Relaxed structures from a DFT study of a free-standing (100) film of 8 cation layers cut from tetragonal (P42/nmc) ZrO2; indexed on a 3.6 × 3.6 × 5.2 Å cell, bare

They can include metastable forms, forms that only their symmetry keeps from distorting, and reference structures, such as a clean host or a free molecule. Many lattices were held, and may come from another functional. Learned potentials proposed many of the starting structures, and made any amorphous part.

A film (32 O and 16 Zr atoms), relaxed in r2SCAN+rVV10:
48
Lattice="5.2038 0 0 0 7.1895 0 0 0 27.3" pbc="T T F"
O 0.741 1.8 7.015
O 0.741 5.396 7.015
O 3.19 1.803 7.079
O 3.19 5.395 7.079
Zr 1.883 0.004 7.382
Zr 1.88 3.598 7.38
Zr 4.545 1.801 8.585
Zr 4.544 5.397 8.585
O 0.498 0.003 8.852
O 3.167 0.004 8.94
O 0.495 3.598 8.851
O 3.159 3.599 8.941
O 4.082 1.808 10.702
O 4.082 5.389 10.702
O 1.527 1.8 10.858
O 1.527 5.396 10.857
Zr 2.533 0.003 10.973
Zr 2.53 3.598 10.967
Zr 0.017 1.783 12.435
Zr 0.017 5.413 12.435
O 1.083 0.003 12.617
O 3.709 0.003 12.588
O 1.081 3.598 12.603
O 3.74 3.598 12.604
O 4.371 1.698 14.376
O 4.371 5.497 14.376
O 1.784 1.852 14.471
Zr 2.806 3.597 14.456
O 1.784 5.344 14.471
Zr 2.826 0.003 14.579
O 1.203 0.003 15.995
Zr 0.259 1.788 16.127
O 4.03 3.598 16.077
Zr 0.259 5.407 16.126
O 3.884 0.004 16.361
O 1.394 3.598 16.352
Zr 2.905 3.598 17.926
O 1.837 1.668 17.959
O 1.838 5.528 17.96
O 4.436 1.99 18.079
O 4.436 5.205 18.078
Zr 3.12 0.003 18.416
Zr 0.573 1.869 19.63
Zr 0.572 5.325 19.63
O 1.98 3.598 19.679
O 4.579 0.002 19.796
O 1.814 0.005 19.999
O 4.853 3.598 20.285

A film (32 O and 16 Zr atoms), relaxed in r2SCAN+rVV10:
48
Lattice="5.2038 0 0 0 7.1895 0 0 0 27.9" pbc="T T F"
O 3.343 1.981 6.979
O 1.143 5.783 7.324
O 3.606 5.403 7.604
Zr 2.427 0.185 7.736
Zr 2.522 3.593 7.738
O 1.066 1.821 7.786
Zr 5.116 5.542 8.945
O 3.892 0.34 9.18
O 1.203 3.921 9.345
O 3.828 3.429 9.364
Zr 0.165 1.909 9.543
O 1.318 7.089 9.558
O 1.696 1.983 10.922
O 4.239 5.626 10.939
Zr 2.776 0.058 11.192
Zr 2.818 3.671 11.254
O 4.2 1.673 11.398
O 1.765 5.369 11.582
O 1.377 0.284 12.826
O 4.146 3.79 12.817
Zr 0.165 5.446 12.845
Zr 0.023 1.872 13.197
O 1.468 3.39 13.183
O 3.952 7.011 13.178
O 3.817 1.982 14.722
O 1.093 5.608 14.715
Zr 2.542 7.123 14.706
O 1.191 1.523 15.073
Zr 2.406 3.548 15.051
O 3.617 5.208 15.092
O 0.808 3.629 16.317
O 3.582 0.135 16.501
Zr 4.961 5.328 16.643
Zr 5.001 1.75 16.711
O 3.538 3.366 16.96
O 0.886 7.012 16.974
O 1.26 1.907 18.341
Zr 2.415 7.087 18.356
O 3.956 5.566 18.535
O 1.378 5.076 18.555
O 3.892 1.466 18.721
Zr 2.669 3.456 18.954
O 1.518 7.177 20.114
Zr 0.155 1.621 20.164
Zr 0.06 5.401 20.162
O 4.177 3.593 20.295
O 1.435 3.215 20.575
O 4.444 7.013 20.921

A film (32 O and 16 Zr atoms), relaxed in r2SCAN+rVV10:
48
Lattice="5.2038 0 0 0 7.1895 0 0 0 27.3" pbc="T T F"
O 0.734 1.794 7.011
O 0.735 5.389 7.011
O 3.183 1.794 7.074
O 3.184 5.391 7.075
Zr 1.878 3.592 7.378
Zr 1.875 7.187 7.376
Zr 4.539 1.795 8.58
Zr 4.539 5.389 8.58
O 0.493 3.592 8.848
O 0.492 7.187 8.847
O 3.162 3.592 8.936
O 3.155 7.187 8.937
O 4.081 1.788 10.698
O 4.08 5.397 10.698
O 1.526 1.796 10.856
O 1.525 5.389 10.854
Zr 2.532 3.592 10.97
Zr 2.529 7.187 10.965
Zr 0.016 1.812 12.434
Zr 0.015 5.372 12.432
O 1.083 3.594 12.617
O 3.708 3.592 12.585
O 1.08 7.186 12.601
O 3.739 7.188 12.602
O 4.37 1.897 14.377
O 4.373 5.286 14.373
Zr 2.805 0 14.454
O 1.783 1.745 14.465
O 1.784 5.444 14.475
Zr 2.826 3.595 14.577
O 1.202 3.591 15.992
Zr 0.257 1.809 16.125
Zr 0.258 5.378 16.129
O 4.028 7.182 16.076
O 1.392 0.005 16.352
O 3.883 3.597 16.36
Zr 2.903 0.001 17.922
O 1.834 5.259 17.944
O 1.839 1.932 17.971
O 4.436 1.603 18.073
O 4.434 5.579 18.086
Zr 3.123 3.596 18.418
Zr 0.562 1.722 19.634
Zr 0.586 5.458 19.627
O 1.983 7.175 19.677
O 4.583 3.58 19.797
O 1.819 3.63 20
O 4.857 0.011 20.289
